Calculated properties

rhombohedral Al$_{2}$Ag$_{4}$Mg (space group No. 166), In$_\text{Mg}$ defect, 1-in-4 replacement
functional: HSE
electronic DOS in a window of about ±0.4 eV centered on the Fermi energy: 0.261 states/eV per atom

CsCl-type ruthenium monosilicide (space group No. 221), Cu$_\text{Si}$ defect, 1-in-16 replacement
functional: HISS
electronic DOS in a window of about ±0.4 eV centered on the Fermi energy: 0.139 states/eV per atom

monoclinic Al$_{6}$PtRh$_{5}$ (space group No. 12), Cd$_\text{Al}$ defect (next to 6 Al, 2 Pt and 6 Rh), 1-in-18 replacement
functional: optB88-vdW
electronic DOS in a window of about ±0.4 eV centered on the Fermi energy: 0.340 states/eV per atom

tetragonal ZrLaGe (space group No. 139), Bi$_\text{Ge}$ defect, 1-in-10 replacement
functional: r²SCAN
electronic DOS in a window of about ±0.4 eV centered on the Fermi energy: 1.183 states/eV per atom